Computed values

HSE06+D3 predicts that C$_{3}$H$_{5}$NTe$_{2}$ (P$\bar{1}$) (under 4 GPa pressure) has a ρ$_{calc}$ of 3.926 g/cm3, a mean NN distance of 1.273 angstrom, a shortest C–neighbor distance in the first coordination shell of 1.086 angstrom, a longest C bond length in the first coordination shell of 1.301 angstrom and a ΔV/V$_{0}$ of -24.24 %. PBEsol gives TaWFe$_{2}$Co$_{8}$ (P$\bar{4}$m2) a ρ$_{calc}$ of 11.54 g/cm3, a mean NN distance of 2.403 angstrom, a cell length a of 4.585 angstrom, a c of 12.98 angstrom and a mean Ta-site bond distance (CN = 16) of 2.731 angstrom. r²SCAN predicts that Rb$_{2}$KAu$_{3}$Sb$_{2}$ (R$\bar{3}$m) has a ρ$_{calc}$ of 6.558 g/cm3, a mean NN distance of 3.061 angstrom, a cell length a of 6.479 angstrom, a c of 21.82 angstrom and a mean Au-site bond distance (CN = 2) of 2.670 angstrom. PBEsol gives CaTiN$_{2}$ (I$\bar{4}$2d) a ρ$_{calc}$ of 3.435 g/cm3, a mean NN distance of 2.034 angstrom, a cell length a of 5.359 angstrom, a c of 7.809 angstrom and a mean Ca-site bond distance (CN = 4) of 2.387 angstrom.